compound, space group, case, method, remark, result
TiGeO4, I4_1/a, -, PBEsol+DMFT, -, largest paramagnetic-state d-shell local moment at long times 0.036 μ_B; highest instantaneous on-site magnetic moment of the d electrons 1.154 μ_B
silver bismuth telluride, R-3m, -, PBEsol, -, incompressibility 59 GPa
HfZrPtSe6, P3m1, (0001)-plane biaxial strain: +0.5%, r²SCAN+SOC, -, computed E_gap 0.24 eV
BiSbTe2Cl2, Pm, -, HSE06+D3, -, D_calc 5.571 g/cm³; average nearest-neighbor distance 2.872 Å; length of lattice vector a 6.412 Å; lattice constant b 4.192 Å; cell parameter along the c axis 7.284 Å; cell angle beta (conventional cell) 90.11 °
SnGeSSe, R3m, "+4.5% biaxial strain in the (0001) plane, other dimensions held", HSE06, -, computed E_g^dir 0.931 eV
InAl3P3As, Pmm2, (001)-plane biaxial strain: +0.75%, r2SCAN, -, atomic volume 22.5 Å³/atom
Nb5Zn, P-62m, -, HSE06, -, atomic volume 17.7 Å³/atom
Cs2HgPo2, C2/m, -, PBEsol, -, length of lattice vector a 16.89 Å; lattice constant b 5.837 Å; cell parameter along the c axis 5.288 Å; D_calc 5.719 g/cm³; average nearest-neighbor distance 3.204 Å; cell angle beta (conventional cell) 99.78 °
MgTiPtCu, F-43m, -, HSE06, -, incompressibility 140 GPa
GaBP2, P3m1, (10-10)-plane biaxial strain: +0.8%, sX-LDA, -, computed E_g^dir 1.352 eV
CuGaSn, F-43m, -, PBEsol, -, elastic constant C44 21.17 GPa; Poisson's ratio from the Hill-averaged bulk and shear moduli 0.373; longitudinal wave speed c_L in a polycrystal 3.839 km s⁻¹; aggregate shear-wave velocity V_S 1.729 km s⁻¹; Θ_D (elastic) 218.7 K
MgY2ScC, P4/mmm, -, PET-MAD-S 1.6 (machine-learned potential), without LO-TO splitting, maximum zone-center phonon frequency (no LO-TO splitting) 412 cm⁻¹
As4Te4SeS, P2/m, -, LDA, -, Θ_D (elastic) 232.1 K
CaBi2O4, C2/m, -, LDA, -, atomic volume 15.7 Å³/atom
MnMoAl, P4/nmm, -, MACE-MPA-0 (machine-learned potential), without LO-TO splitting, maximum zone-center phonon frequency (no LO-TO splitting) 301 cm⁻¹
Cd5ZnSe4Te2, Cm, -, Stillinger-Weber (force field), -, incompressibility 52 GPa
Ba4SiGeO8, Pmn2_1, at 4 GPa, PBE0-1/3, -, computed E_g^dir 8.034 eV
InGeSbTe3, P3m1, at the lattice parameters of InGeGaTe3, r2SCAN, -, N(E) within ~0.2 eV of E_F 0.165 states/eV per atom; ħω_p (directional average) 2.205 eV; intraband plasma energy for polarisation parallel to the basal plane 2.300 eV; c-axis Drude plasma frequency 2.000 eV; ⟨ρλ⟩ (orientational average) 72.89 10⁻¹⁶ Ω m²; ρλ figure of merit for basal-plane transport 65.59 10⁻¹⁶ Ω m²
Ru2NiAl3, P-3m1, -, PET-OMat-S (machine-learned potential), -, atomic volume 13.0 Å³/atom
MgWS4, P2/c, (100)-plane biaxial strain: -4.5%, r2SCAN, -, strain energy 32.29 meV/atom; mean in-plane normal stress in the tension-positive convention -5.673 GPa
Sc2BiSe, R-3m, -, PET-MAD-S 1.6 (machine-learned potential), -, elastic constant C44 54.31 GPa; Poisson's ratio from the Hill-averaged bulk and shear moduli 0.247; longitudinal wave speed c_L in a polycrystal 4.135 km s⁻¹; aggregate shear-wave velocity V_S 2.397 km s⁻¹; Θ_D (elastic) 276.6 K
HfNb, Fd-3m, -, PBEsol, -, atomic volume 19.2 Å³/atom
Cu3PTe4, P-43m, -, r2SCAN, without LO-TO splitting, maximum zone-center phonon frequency (no LO-TO splitting) 257 cm⁻¹
LaAu4Zn, F-43m, -, r²SCAN+D3(BJ), -, atomic volume 20.1 Å³/atom